DFT results

| crystal | case | theory | remark | result |
|---|---|---|---|---|
| elementary step COH* + * → OH* + C* on Ru(10-11) | - | r2SCAN+rVV10//rev-vdW-DF2 | the same calculation in rev-vdW-DF2 missed its lab check | activation energy (E<sub>a</sub>) relative to the adsorbed reactant state 1.03 eV |
| the reaction cyclo[C(CH2CH3)(SiI3)CHCHCHCH]* → cyclo[C(CH2CH3)(SiI2)CHCHCHCH]* + I* on Si-terminated CoSi2(111) | - | RPBE//rev-vdW-DF2 | the reactant is unbound in this method, so this means little | activation energy (E<sub>a</sub>) relative to the adsorbed reactant state 0.71 eV |
| SiH<sub>3</sub>SiHSiH<sub>3</sub>(ads) → SiH<sub>3</sub>SiH(ads) + SiH<sub>3</sub>(ads) on PtSi(011) with Si termination, axes b < a < c | - | r2SCAN+rVV10//rev-vdW-DF2 | the same calculation in rev-vdW-DF2 missed its lab check; an earlier saddle may be higher | activation energy (E<sub>a</sub>) relative to the adsorbed reactant state 0.74 eV |
| splitting of Ir(CO)<sub>2</sub>* into co-products Ir(CO)* and CO* on the (111) face of iridium | - | rev-vdW-DF2 | this method missed its lab check | activation energy (E<sub>a</sub>) relative to the adsorbed reactant state 0.29 eV |
| elementary step CH<sub>2</sub>CHCH<sub>2</sub>* → CH<sub>2</sub>CHCH* + H* at the Al/Co-terminated (110) surface of CoAl | - | optB88-vdW//rev-vdW-DF2 | the same calculation in rev-vdW-DF2 missed its lab check | activation energy (E<sub>a</sub>) relative to the adsorbed reactant state 0.66 eV |
| elementary step Ti(NH<sub>2</sub>)I* → Ti(NH<sub>2</sub>)* + I* at the N/Ti-terminated (100) surface of TiN | - | r2SCAN+rVV10//rev-vdW-DF2 | the same calculation in rev-vdW-DF2 missed its lab check; the top lies below the separated reactants or products | activation energy (E<sub>a</sub>) relative to the adsorbed reactant state 1.23 eV |
| elementary step CH<sub>3</sub>CC* → CH<sub>2</sub>CC* + H* at the Al/Rh-terminated (110) surface of RhAl | - | RPBE//rev-vdW-DF2 | - | activation energy (E<sub>a</sub>) relative to the adsorbed reactant state 1.29 eV |
| splitting of chemisorbed TaI<sub>4</sub> into adsorbed TaI<sub>3</sub> and an iodine adatom on Al-terminated Al<sub>3</sub>Ta(110) | - | rev-vdW-DF2 | this method missed its lab check | activation energy (E<sub>a</sub>) relative to the adsorbed reactant state 0.15 eV |
| formation of Mo(NH<sub>2</sub>)Br<sub>4</sub>* and H* from Mo(NH<sub>3</sub>)Br<sub>4</sub>* on the Mo/N-terminated β-Mo<sub>2</sub>N(001) slab | - | r2SCAN+rVV10//rev-vdW-DF2 | the same calculation in rev-vdW-DF2 missed its lab check; may include the slab's own magnetism | activation energy (E<sub>a</sub>) relative to the adsorbed reactant state 1.34 eV |
| dissociation of adsorbed HN(CH<sub>3</sub>)<sub>2</sub> into adsorbed CH<sub>3</sub>NHCH<sub>2</sub> and H on Mo(110) | - | r2SCAN+rVV10//rev-vdW-DF2 | the same calculation in rev-vdW-DF2 missed its lab check | activation energy (E<sub>a</sub>) relative to the adsorbed reactant state 0.64 eV; transition-state energy relative to the gas-phase reactant -0.80 eV |
| elementary step SiF<sub>2</sub>N(CH<sub>3</sub>)<sub>2</sub>* → SiFN(CH<sub>3</sub>)<sub>2</sub>* + F* on the Ni-terminated (100) surface of δ-Ni<sub>2</sub>Si (axes b < a < c) | - | rev-vdW-DF2 | this method missed its lab check | activation energy (E<sub>a</sub>) relative to the adsorbed reactant state 1.02 eV |
| the reaction cyclo[CCHCHCHCHCH]* → cyclo[CCCHCHCHCH]* + H* on Al-terminated RuAl(100) | - | optB88-vdW//rev-vdW-DF2 | the same calculation in rev-vdW-DF2 missed its lab check | activation energy (E<sub>a</sub>) relative to the adsorbed reactant state 1.32 eV |
| splitting of CH<sub>3</sub>N(CH<sub>3</sub>)CHC(CH<sub>3</sub>)(O)O* into co-products CH<sub>3</sub>N(CH)CH<sub>3</sub>* and CH<sub>3</sub>C(O)O* on the (111) face of copper | - | optB88-vdW//rev-vdW-DF2 | the same calculation in rev-vdW-DF2 missed its lab check | activation energy (E<sub>a</sub>) relative to the adsorbed reactant state 0.51 eV |
| elementary step Ti(CH3CH(CH2)CH3)I3* → TiI3* + CH3CH(CH2)CH3* over γ-TiAl(110) with Al termination | - | RPBE//rev-vdW-DF2 | - | activation energy (E<sub>a</sub>) relative to the adsorbed reactant state 0.27 eV |
| bond scission of adsorbed CH<sub>2</sub>NH that gives CH<sub>2</sub>* and NH* on Si-terminated C54-type TiSi<sub>2</sub>(111) | - | optB88-vdW//rev-vdW-DF2 | the same calculation in rev-vdW-DF2 missed its lab check | activation energy (E<sub>a</sub>) relative to the adsorbed reactant state 1.14 eV; transition-state energy relative to the gas-phase reactant -0.57 eV |
| reaction Al(iPr-amd)* → Al* + iPr-amd* on Co(0001) | iPr-amd: N,N'-diisopropylacetamidinate | r2SCAN+rVV10//rev-vdW-DF2 | the same calculation in rev-vdW-DF2 missed its lab check; DFT didn't follow the whole path | activation energy (E<sub>a</sub>) relative to the adsorbed reactant state 1.69 eV |
| reaction NbCp(CO)4* → NbCp(CO)3* + CO* on Si-terminated NbSi2(10-12) | - | optB88-vdW//rev-vdW-DF2 | the same calculation in rev-vdW-DF2 missed its lab check | activation energy (E<sub>a</sub>) relative to the adsorbed reactant state 0.34 eV; transition-state energy relative to the gas-phase reactant -1.16 eV |
| reaction cyclo[CH2CHCHCHCHCH]* → C6H6* + H* on Rh(111) precovered with 7.9 CO per nm² | 1.01 nm² cell | RPBE//rev-vdW-DF2 | - | activation energy (E<sub>a</sub>) relative to the adsorbed reactant state 0.44 eV; activation barrier for the back reaction starting from separately adsorbed products 0.93 eV; transition-state destabilisation relative to the clean surface, both energies referenced to the gas (positive = less stable) 1.81 eV |
| dissociation of adsorbed SiH<sub>3</sub>N(CH<sub>3</sub>)<sub>2</sub> into adsorbed SiH<sub>2</sub>N(CH<sub>3</sub>)<sub>2</sub> and an adsorbed H atom on Si-terminated MnP-type RhSi(011) (axes b < a < c) | - | RPBE//rev-vdW-DF2 | it probably has a faster way to split | activation energy (E<sub>a</sub>) relative to the adsorbed reactant state 0.07 eV; transition-state energy relative to the gas-phase reactant -0.54 eV |
| decomposition of surface-bound CH<sub>2</sub>C(CH<sub>2</sub>)C(CH)CH to CH<sub>2</sub>C(CH<sub>2</sub>)CCH* and CH* on Ru/Si-terminated CsCl-type RuSi (110) | - | RPBE//rev-vdW-DF2 | the surface itself rearranges | activation energy (E<sub>a</sub>) relative to the adsorbed reactant state 1.11 eV |
| elementary step SiH<sub>3</sub>F* → SiH<sub>3</sub>* + F* at the Ni/Si-terminated (111) surface of NiSi | - | rev-vdW-DF2 | this method missed its lab check | activation energy (E<sub>a</sub>) relative to the adsorbed reactant state 0.71 eV; transition-state energy relative to the gas-phase reactant 0.40 eV |
| the reaction SiF2I2* → SiF2I* + I* on Si-terminated Mo3Si(110) | - | rev-vdW-DF2 | this method missed its lab check; the barrier may be too low, as DFT didn't follow the whole path | activation energy (E<sub>a</sub>) relative to the adsorbed reactant state 0.02 eV; transition-state energy relative to the gas-phase reactant -1.68 eV |
| Ni(cyclo[CCHCHCHCH])(NO)* → Ni(NO)* + cyclo[CCHCHCHCH]* on the Al/Ni-terminated NiAl(110) surface | - | optB88-vdW//rev-vdW-DF2 | the same calculation in rev-vdW-DF2 missed its lab check; the barrier may be too low, as DFT didn't follow the whole path; DFT didn't follow the whole path | activation energy (E<sub>a</sub>) relative to the adsorbed reactant state 1.55 eV |
| dissociation of adsorbed MoCl<sub>2</sub> into MoCl* and Cl* on Si-terminated t-MoSi<sub>2</sub>(112) (tetragonal) | - | optB88-vdW//rev-vdW-DF2 | the same calculation in rev-vdW-DF2 missed its lab check | activation energy (E<sub>a</sub>) relative to the adsorbed reactant state 0.68 eV |